## dolomite-type MgSrC2O6, (0001) in-plane biaxial strain of -2%
r2SCAN+D3(BJ) results
remark: without LO-TO splitting
top optical phonon: 1472 cm⁻¹

## orthorhombic LiYSrSe3 (Cmcm)
PET-MAD-S 1.6 (machine-learned potential) results
remark: without LO-TO splitting
top optical phonon: 396 cm⁻¹

## tetragonal AlRuHf4 (I422)
HSE06 hybrid DFT results
remark: without LO-TO splitting
top optical phonon: 343 cm⁻¹

## W8Hg (I4/mmm), +1.2% uniaxial strain along [001]
DFT (PBEsol) results
remark: without LO-TO splitting
top optical phonon: 210 cm⁻¹

## trigonal VTi5C3 (P31m)
HSE06 hybrid DFT results
remark: without LO-TO splitting
top optical phonon: 684 cm⁻¹

## NiAs-type SnCu (P63/mmc), -2.4% biaxial strain in the (10-10) plane
HSE06 hybrid DFT results
remark: without LO-TO splitting
top optical phonon: 254 cm⁻¹

## hexagonal AlNaAsH (P6_3mc)
CAM-B3LYP results
remark: without LO-TO splitting
top optical phonon: 1707 cm⁻¹

## orthorhombic AuW (Cmme)
HSE06 hybrid DFT results
remark: without LO-TO splitting
top optical phonon: 181 cm⁻¹

## Ga2AsSb (Pmn21)
DFT (PBEsol) results
remark: without LO-TO splitting
top optical phonon: 254 cm⁻¹

## ZrIrAuAl (F-43m)
HSE06 hybrid DFT results
remark: without LO-TO splitting
top optical phonon: 236 cm⁻¹

## monoclinic CdZnBe2Te4 (Pm)
r2SCAN+D3(BJ)-ATM results
remark: without LO-TO splitting
top optical phonon: 480 cm⁻¹

## orthorhombic AuTa (Cmcm)
EAM (force field) results
remark: without LO-TO splitting
top optical phonon: 121 cm⁻¹

## orthorhombic Al2ScB2N5 (Imm2)
PET-OMat-S (machine-learned potential) results
remark: without LO-TO splitting
top optical phonon: 912 cm⁻¹

## Mo2NiRh (Cmmm)
DFT (PBEsol) results
remark: without LO-TO splitting
top optical phonon: 243 cm⁻¹

## tetragonal AuRu2Sc3 (P4/mmm)
DFT (PBEsol) results
remark: without LO-TO splitting
top optical phonon: 321 cm⁻¹

## monoclinic HfMg2O4 (C2/m), (100) in-plane biaxial strain of -2.25%
r2SCAN meta-GGA results
remark: without LO-TO splitting
top optical phonon: 757 cm⁻¹

## hexagonal CoB (P6_3/mmc)
HISS results
remark: without LO-TO splitting
top optical phonon: 777 cm⁻¹

## pyrochlore Lu2V2O7 (Fd-3m), +2.4% uniaxial strain along [110], other dimensions held
MACE-MPA-0 (machine-learned potential) results
remark: without LO-TO splitting
top optical phonon: 630 cm⁻¹

## tetragonal TaHf3C4 (I4/mmm)
DFT (PBEsol) results
remark: without LO-TO splitting
top optical phonon: 659 cm⁻¹

## tetragonal Mn3Nb2V (P4/mmm)
r2SCAN meta-GGA results
remark: without LO-TO splitting
top optical phonon: 345 cm⁻¹

## rhombohedral HfSeH2 (R3m)
HSE06 hybrid DFT results
remark: without LO-TO splitting
top optical phonon: 1418 cm⁻¹

## monoclinic PtSn2HfS8 (C2/m), (100) in-plane biaxial strain of +1.5%
PET-OMAD-S (machine-learned potential) results
remark: without LO-TO splitting
top optical phonon: 326 cm⁻¹

## GaAl2P3 (P3m1), at 0.5 GPa
r2SCAN meta-GGA results
remark: without LO-TO splitting
top optical phonon: 455 cm⁻¹

## orthorhombic Be2PN3 (Cmc2_1), -0.75% uniaxial deformation along [001]
r2SCAN meta-GGA results
remark: without LO-TO splitting
top optical phonon: 1029 cm⁻¹